First-principles data

Cu2ZrBi2 (space group P-3m1) | SOGGA11 (remark: doubtful: it relaxed to a cell whose proportions differ from the given one's by over 8%) | bulk modulus B0 68 GPa
barium metastannate (BaSnO3) (space group R-3c, no. 167) | QSGW | computed energy gap 3.75 eV [experiment: BaSnO3 (perovskite, Pm-3m): band gap = 3.1 eV]
Hf1 Mg1 Pd2 (space group Fm-3m, no. 225) | HSE06 hybrid DFT | computed energy gap 0.00 eV
Y3PdAg2 (space group P4/mmm) | r2SCAN+SOC | electronic density of states near the Fermi level (within about 0.2 eV) 0.673 states/eV per atom
rubidium bisulfide (RbHS) (space group Cmcm, no. 63) | HSE06 hybrid DFT | ρ_calc 2.450 g cm⁻³ | average nearest-neighbor distance 2.005 Å | a-axis lattice constant 4.981 Å | unit cell dimension b 7.362 Å | lattice parameter c 8.763 Å | ⟨d⟩ from the Rb site to its 12 NNs 3.511 Å
SnGeO4 (space group Cmmm) | HSE06 hybrid DFT | computed energy gap 2.93 eV
Ca2 Ga1 Ir1 Ru1 Si1 (space group Pmm2, no. 25) | LAK | electronic density of states near the Fermi level (within about 0.2 eV) 0.259 states/eV per atom
Cd4 S1 Te3 (space group I-42m, no. 121) | PET-MAD-S 1.6 (machine-learned potential) | formation energy from the elements -0.63 eV/atom
Cd4 Hg1 S3 Te2 (space group R3m, no. 160), shear strain of +2.25% between the [11-20] and [1-100] directions | HSE06 hybrid DFT | computed energy gap 0.29 eV
In1 Zr3 (space group Pm-3n, no. 223) | r2SCAN meta-GGA | Hill-averaged Poisson ratio 0.275 | polycrystalline longitudinal elastic wave velocity vl 4.911 km/s | transverse elastic wave velocity in the polycrystal 2.738 km/s | θD from elastic constants 321.6 K
Cu2GaAlSe4 (space group I-4) | r2SCAN meta-GGA (remark: doubtful) | average high-frequency dielectric constant 8.097 | isotropic average of the lattice thermal conductivity tensor at 300 K 6.952 W/m·K | basal-plane (⊥ c) lattice thermal conductivity at T = 300 K 6.740 W/m·K | lattice contribution to the c-axis thermal conductivity at 300 K 7.377 W/m·K | average κL at 300 K (isotopically pure) 7.010 W/m·K | long-wavelength index of refraction (isotropic average) 2.845 [experiment: CuAl0.5Ga0.5Se2 (alloy, I-42d): electronic permittivity = 6.48 (single crystal, in the basal plane, from reflectivity at 3000-4000 cm-1, infrared reflectivity)]
dizirconium carbide (Zr2C) (space group P-3m1, no. 164) | BEEF-vdW (remark: without LO-TO splitting) | highest-frequency Γ mode without LO–TO splitting 532 cm⁻¹